CoCu [P-6m2], (11-20) surface, 4.9 Å film by PBEsol -> avg. NN distance rNN 2.349 Å, separation of the film's two opposite outermost atomic planes 3.645 Å, minimum interatomic distance 2.297 Å
GeSiN2O(010) surface [No. 8], 6.0 Å film by PBE -> avg. NN distance rNN 1.691 Å, separation of the film's two opposite outermost atomic planes 5.609 Å, minimum interatomic distance 1.633 Å
NiAgAl2(11-20) surface [No. 166], 7.0 Å film by PBEsol -> avg. NN distance rNN 2.493 Å, separation of the film's two opposite outermost atomic planes 5.837 Å, minimum interatomic distance 2.336 Å
HfTiGe2Si2(110) surface [No. 22], 8.6 Å film by PBEsol -> avg. NN distance rNN 2.552 Å, separation of the film's two opposite outermost atomic planes 7.839 Å, minimum interatomic distance 2.433 Å
ordered TiSi0.5Ge0.5(100) surface [No. 12], 6.5 Å film by PBEsol -> avg. NN distance rNN 2.612 Å, separation of the film's two opposite outermost atomic planes 4.482 Å, minimum interatomic distance 2.598 Å
C54 TiGe2 [Fddd], (001) surface, 10.9 Å film by r2SCAN -> avg. NN distance rNN 2.619 Å, separation of the film's two opposite outermost atomic planes 9.032 Å, minimum interatomic distance 2.569 Å
beta-mercury sulfide(110) surface [No. 216], 12.5 Å film by PBEsol -> avg. NN distance rNN 2.496 Å, separation of the film's two opposite outermost atomic planes 10.77 Å, minimum interatomic distance 2.480 Å
SnPtTe4 [C2/m], (100) surface, 16.4 Å film by PBEsol -> avg. NN distance rNN 2.749 Å, separation of the film's two opposite outermost atomic planes 14.11 Å, minimum interatomic distance 2.685 Å
titanium monoxide(11-20) surface [No. 187], 5.6 Å film by PBEsol -> avg. NN distance rNN 2.026 Å, separation of the film's two opposite outermost atomic planes 3.970 Å, minimum interatomic distance 1.974 Å
ordered RuGe0.5Si0.5(001) surface [No. 4], 4.8 Å film by PBEsol -> avg. NN distance rNN 2.428 Å, separation of the film's two opposite outermost atomic planes 3.677 Å, minimum interatomic distance 2.374 Å
TiGeSb, (100) film, about 7 Å thick, with Lu for the outermost Sb by PBEsol -> avg. NN distance rNN 2.664 Å, distance between the outermost atomic planes 6.008 Å, separation between a replacement atom and the closest atom in the rest of the thin film 2.802 Å
Fe2Ni3(001) surface [No. 71], 19.0 Å film by PBE -> avg. NN distance rNN 2.473 Å, separation of the film's two opposite outermost atomic planes 17.53 Å, minimum interatomic distance 2.443 Å
In5P3Bi2 [I-4m2], (100) surface, 6.6 Å film by PBEsol -> avg. NN distance rNN 2.623 Å, separation of the film's two opposite outermost atomic planes 5.354 Å, minimum interatomic distance 2.533 Å
NiFe(11-20) surface [No. 187], 8.6 Å film by PBEsol -> avg. NN distance rNN 2.419 Å, separation of the film's two opposite outermost atomic planes 7.375 Å, minimum interatomic distance 2.402 Å
Ga2AlP3, (010) film, about 12 Å thick ({110} on the underlying cubic axes), with As for the outermost P by PBE -> avg. NN distance rNN 2.375 Å, distance between the outermost atomic planes 10.42 Å, separation between a replacement atom and the closest atom in the rest of the thin film 2.419 Å
Ti2MoAl(110) surface [No. 225], 4.4 Å film by PBEsol -> avg. NN distance rNN 2.573 Å, separation of the film's two opposite outermost atomic planes 2.293 Å, minimum interatomic distance 2.538 Å
LaScAl2O6(100) surface [No. 44], 5.3 Å film by PBEsol -> avg. NN distance rNN 1.913 Å, separation of the film's two opposite outermost atomic planes 4.260 Å, minimum interatomic distance 1.814 Å
B20 iron monosilicide(001) surface, 6.6 Å film by PBEsol -> avg. NN distance rNN 2.290 Å, separation of the film's two opposite outermost atomic planes 5.146 Å, minimum interatomic distance 2.264 Å
TiNiGe2(100) surface [No. 31], 5.8 Å film by PBEsol -> avg. NN distance rNN 2.477 Å, separation of the film's two opposite outermost atomic planes 4.313 Å, minimum interatomic distance 2.344 Å
rock-salt aluminum nitride(110) surface, 10.1 Å film by PBE -> avg. NN distance rNN 1.979 Å, separation of the film's two opposite outermost atomic planes 8.570 Å, minimum interatomic distance 1.942 Å
TaVO5(010) surface [No. 11], 9.3 Å film by r2SCAN -> avg. NN distance rNN 1.775 Å, separation of the film's two opposite outermost atomic planes 8.492 Å, minimum interatomic distance 1.580 Å
hcp Sc [P63/mmc], (0001) surface, 15.3 Å film by PBEsol -> avg. NN distance rNN 3.129 Å, separation of the film's two opposite outermost atomic planes 12.58 Å, minimum interatomic distance 3.108 Å
ordered Hf0.5Zr0.5Si, (100) film, about 11 Å thick (on the ordered crystal's own axes), with Ta for the outermost Zr by PBE -> avg. NN distance rNN 2.626 Å, distance between the outermost atomic planes 9.095 Å, separation between a replacement atom and the closest atom in the rest of the thin film 2.574 Å
indium nitride(110) surface [No. 216], 5.3 Å film by PBEsol -> avg. NN distance rNN 2.082 Å, separation of the film's two opposite outermost atomic planes 3.629 Å, minimum interatomic distance 2.053 Å